Simulation summary

| compound | symmetry | case | functional | result |
|---|---|---|---|---|
| As$_{4}$Si$_{3}$ | P31c, No. 159 | under biaxial strain of -3.6% in the (0001) plane, other dimensions fixed | DFT (PBEsol) | ⟨σ$_{∥}$⟩ (tension positive) -4.148 GPa |
| Al$_{2}$AsGaP$_{2}$ | Imm2, No. 44 | - | HSE06@PBE | computed smallest valence-to-conduction band gap at the same k-point 2.393 eV |